DFT results

Al2ScC6 [P6/mmm], fixed ScAl2B6 cell / PBEsol / density of states within about 0.2 eV of the Fermi energy: 0.364 states/eV per atom
Au6InSn [P-6m2] / mTASK / density of states within about 0.2 eV of the Fermi energy: 0.300 states/eV per atom
W3VNb2 [P4/mmm] / rVV10 / density of states within about 0.2 eV of the Fermi energy: 0.736 states/eV per atom
AlWO4 [Cmmm], uniaxial strain ∥ [010]: -1.5% / r2SCAN-L / density of states within about 0.2 eV of the Fermi energy: 0.170 states/eV per atom
Al2B2P3Sb [P3m1] / HSE06 / density of states within about 0.2 eV of the Fermi energy: 0.144 states/eV per atom
SrPtGe3 [I4mm], -4.5% biaxial strain in the (001) plane, other dimensions held / rev-vdW-DF2 / density of states within about 0.2 eV of the Fermi energy: 0.295 states/eV per atom / strain energy: 50.30 meV per atom / average in-plane stress (tensile positive): -9.276 GPa
TaSiCSn [Pmm2] / PBEsol (remark: doubtful) / density of states within about 0.2 eV of the Fermi energy: 0.647 states/eV per atom
Ga2B3N3P2 [I-4m2] / TM / density of states within about 0.2 eV of the Fermi energy: 0.245 states/eV per atom